First-principles data

compound & space group & method & magnetic moment [μB per atom] \\
\hline
K$_2$LiAlF$_6$ & P$\bar{3}$m1, #164 & r²SCAN & 0.00 \\
Ba$_3$SnS$_4$ & R3m, #160 & r²SCAN & 0.00 \\